Computed values

A surface Cu atom (bonded to 9 Cu, and to O of the adsorbate; 0.1 Å above the adsorbate-free surface's top heavy atom) beside intact adsorbed H2O on clean Cu(111) surface (surface coverage 1.14 nm⁻²) was studied in r2SCAN+rVV10, where its smallest bond length d(Cu–Cu) equals 2.54 Å, its Cu-Cu bond length (max) equals 2.55 Å and its Cu–O bond length to the adsorbate equals 2.21 Å.